hydroxylated m-HfO$_{2}$(-111) (2.3 terminal OH and 2.3 μ-OH per nm²), band of the antisymmetric Mo-O stretch of O bonded to Hf and Mo (mixed with the bend of OH bonded to two Hf; 3 modes per cell) at the reacting site after the step O-H* + MoO2Cl2 → O-MoO2Cl* + HCl, 1.3 nm² per periodic cell by rev-vdW-DF2 (remark: such values missed their lab check in r2SCAN+rVV10; the product may have lower forms) => intensity-weighted mean harmonic frequency 808 cm^-1
bare Ru(0001), band of the symmetric Ru-F stretch of F bonded to three Ru (one mode per cell) at the reacting site after the step MoF6 → MoF5* + F*, 1.0 nm² cell by r²SCAN+rVV10 (remark: such values missed their lab check in r2SCAN+rVV10; the product may have lower forms) => harm. freq. 386 cm^-1
diamond cubic Si, ($\mathrm{Bi_{Si}}$–$\mathrm{C_{i}}$) defect complex, charge +1, Cs symmetry, local vibrational mode: the highest of 3 by r²SCAN => harm. freq. 995 cm^-1, harmonic wavenumber for a supercell of 64 lattice sites with single-k-point sampling 1021 cm^-1, harmonic vibrational wavenumber after ¹²C → ¹³C isotopic substitution of the defect's C 963 cm^-1
HfSiO4 [I41/amd], N on O's site next to P on Si's site, charge -2, Cs symmetry, local vibrational mode: the 3rd highest of 3, in a phonon gap by RPBE at r²SCAN's lattice (remark: its lab check passed, but had no case like this) => harm. freq. 772 cm^-1
β-Si$_{3}$N$_{4}$, ($\mathrm{Ge_{Si}}$–$\mathrm{H_{i}}$) defect complex, charge +1, C1 symmetry, local vibrational mode: the highest of 4, mainly a stretch of N-H by r²SCAN (remark: rough, as the stretch pulls hard on its neighbours) => harm. freq. 2484 cm^-1, ω$_{harm}$ (defect H → D) 1824 cm^-1, harmonic LVM frequency for ¹⁵N instead of ¹⁴N at one nitrogen located 1.07 Å from the defect hydrogen 2478 cm^-1
fluorinated wurtzite ZnO(10-10), with 11.9 F per nm², band of the antisymmetric Zn-F stretch of F bonded to two Zn (mixed with the antisymmetric Zn-O stretch of O bonded to four Zn; the lower in wavenumber of 2 such; 4 modes per cell), 1.3 nm² per periodic cell by r²SCAN+rVV10 (remark: such values missed their lab check in r2SCAN+rVV10; less sure, as it couples to atoms that were held) => intensity-weighted mean harmonic frequency 345 cm^-1
α-quartz SiO2 [P3221], vacancy of O next to interstitial H, charge +1, C1 symmetry, local vibrational mode: the 2nd highest of 2 found about its light atoms, a bend or wag of H across its bond to Si, in a phonon gap by HSE06 at r²SCAN's lattice (remark: its lab check passed, but had no case like this; further local modes may be missing; may lie within the host's longitudinal optical band) => harm. freq. 892 cm^-1
dimerized Ge(100) slab (2×1 reconstruction, one terminal H per dimer atom), band of the Ge-H stretch of GeH bonded to three Ge (5 modes per cell) at the reacting site before the step Ge-H* + Hf(NEtMe)4 → Ge-Hf(NEtMe)3* + HNEtMe, 1.3 nm² per periodic cell by GGA-PBEsol => intensity-weighted mean harmonic frequency 1998 cm^-1
clean α-Al$_{2}$O$_{3}$(0001) surface, band of the rock of CH3 bonded to Si (mixed with the antisymmetric Si-C stretch of CH3 bonded to Si; the 3rd highest in wavenumber of 3 such; 2 modes per cell) at the reacting site after the step SiMe3(NMe2) → SiMe3* + NMe2*, 1.4 nm² per periodic cell by r²SCAN+rVV10 (remark: such values missed their lab check in r2SCAN+rVV10; the product may have lower forms) => intensity-weighted mean harmonic frequency 721 cm^-1, ν̃_harm with H replaced by ²H 554 cm^-1
4H-SiC, ($\mathrm{C_{Si}}$–$\mathrm{C_{i}}$) defect complex, 4H polytype, charge -1, Cs symmetry, local vibrational mode: the 2nd highest of 2 by HSE06 at r²SCAN's lattice => harm. freq. 1113 cm^-1
NH$_{2}$/H-terminated AlN(10-10) (one NH$_{2}$ on each surface Al, one H on each surface N), band of the wag of NH2 bonded to Al (mixed with the torsion of NH2 bonded to Al; 5 modes per cell) at the reacting site before the step N-H* + HfCl4 → N-HfCl3* + HCl, 0.9 nm² per periodic cell by GGA-PBEsol (remark: less sure, as it couples to atoms that were held) => intensity-weighted mean harmonic frequency 622 cm^-1
gaseous IrFCl⁻, triplet, anion of: chlorofluoroiridium by ωB97X-D3(BJ) => harmonic vibrational frequency of mode 1 of 4 (ascending order) 128 cm^-1, harmonic vibrational frequency of mode 2 of 4 (ascending order) 129 cm^-1, harmonic vibrational frequency of mode 3 of 4 (ascending order) 344 cm^-1, harmonic vibrational frequency of mode 4 of 4 (ascending order) 529 cm^-1
gaseous SeOCl, name: chlorooxoselenium by ωB97X-D3(BJ) => harmonic vibrational frequency of mode 1 of 3 (ascending order) 253 cm^-1, harmonic vibrational frequency of mode 2 of 3 (ascending order) 415 cm^-1, harmonic vibrational frequency of mode 3 of 3 (ascending order) 985 cm^-1
wurtzite GaN, ($\mathrm{Al_{Ga}}$–$\mathrm{N_{i}}$) defect complex, charge -1, C1 symmetry, local vibrational mode: the highest of 8 by RPBE at r²SCAN's lattice => harm. freq. 1056 cm^-1
InGaZnO4 [P2/m], Si on Ga's site next to interstitial O, Ga and Zn ordered in rows, charge -1, C1 symmetry, local vibrational mode: the 3rd highest of 4 by r²SCAN (remark: its lab check passed, but had no case like this) => harm. freq. 792 cm^-1, harmonic wavenumber for ²⁸Si → ³⁰Si isotopic substitution at the Si atom of the defect 787 cm^-1, harmonic LVM frequency with the defect's ¹⁶O replaced by ¹⁸O 787 cm^-1, harmonic wavenumber after ¹⁶O → ¹⁸O isotopic substitution of one oxygen atom 1.70 Å from the defect's silicon 773 cm^-1
gaseous As(NH2)⁻, doublet, anion of: amidoarsenic by ωB97X-D3(BJ) => harmonic vibrational frequency of mode 1 of 6 (ascending order) 498 cm^-1, harmonic vibrational frequency of mode 2 of 6 (ascending order) 636 cm^-1, harmonic vibrational frequency of mode 3 of 6 (ascending order) 880 cm^-1, harmonic vibrational frequency of mode 4 of 6 (ascending order) 1567 cm^-1, harmonic vibrational frequency of mode 5 of 6 (ascending order) 3543 cm^-1, harmonic vibrational frequency of mode 6 of 6 (ascending order) 3632 cm^-1
monoclinic ZrO$_{2}$ [P2$_{1}$/c, monoclinic], ($\mathrm{Hf_{Zr}}$–$\mathrm{H_{i}}$) defect complex, charge +1, C1 symmetry, local vibrational mode: the 2nd highest of 2, a bend or wag of H across its bond to O by r²SCAN => harm. freq. 937 cm^-1, harmonic wavenumber after ¹⁶O → ¹⁸O isotopic substitution of one oxygen atom 0.98 Å from the defect's hydrogen 934 cm^-1
gaseous CHCl⁻, doublet, anion of: chloromethylene by ωB97X-D3(BJ) => harmonic vibrational frequency of mode 1 of 3 (ascending order) 492 cm^-1, harmonic vibrational frequency of mode 2 of 3 (ascending order) 1148 cm^-1, harmonic vibrational frequency of mode 3 of 3 (ascending order) 2813 cm^-1
clean Si0.25Ge0.75(001)-2×1, band of the antisymmetric Ge-H stretch of GeH3 bonded to Si (one mode per cell) at the reacting site after the step GeH4(g) → GeH3* + H* (at the two atoms of one dimer (bare Si and bare Si)), 2.5 nm² per periodic cell by GGA-PBEsol (remark: the product may have lower forms) => harm. freq. 2087 cm^-1
zinc-blende CdTe [F-43m], interstitial H, charge -1, C2v symmetry, local vibrational mode: the highest of 3, an asymmetric Cd-H-Cd stretch by r²SCAN => harm. freq. 1125 cm^-1, harmonic wavenumber for a supercell of 64 lattice sites with single-k-point sampling 1134 cm^-1, ω$_{harm}$ (defect H → D) 797 cm^-1
gaseous NbBr2⁺, triplet, cation of: niobium dibromide by ωB97X-D3(BJ) => harmonic vibrational frequency of mode 1 of 3 (ascending order) 66 cm^-1, harmonic vibrational frequency of mode 2 of 3 (ascending order) 334 cm^-1, harmonic vibrational frequency of mode 3 of 3 (ascending order) 378 cm^-1
gaseous ReBr2⁺, quintet, cation of: rhenium dibromide by ωB97X-D3(BJ) => harmonic vibrational frequency of mode 1 of 3 (ascending order) 60 cm^-1, harmonic vibrational frequency of mode 2 of 3 (ascending order) 314 cm^-1, harmonic vibrational frequency of mode 3 of 3 (ascending order) 342 cm^-1
gaseous MoCl2⁻, sextet, anion of: molybdenum dichloride by ωB97X-D3(BJ) => harmonic vibrational frequency of mode 1 of 4 (ascending order) 63 cm^-1, harmonic vibrational frequency of mode 2 of 4 (ascending order) 65 cm^-1, harmonic vibrational frequency of mode 3 of 4 (ascending order) 273 cm^-1, harmonic vibrational frequency of mode 4 of 4 (ascending order) 318 cm^-1
hydrogen-terminated Si$_{0.5}$Ge$_{0.5}$(100) (2×1 reconstruction, one hydrogen atom at each end of every dimer), band of the umbrella of CH3 bonded to Si (3 modes per cell) at the reacting site after the step Si-H* + SiMe3(NMe2) → Si-SiMe3* + HNMe2, 1.2 nm² per periodic cell by GGA-PBEsol (remark: one random arrangement of the alloy; the product may have lower forms) => intensity-weighted mean harmonic frequency 1200 cm^-1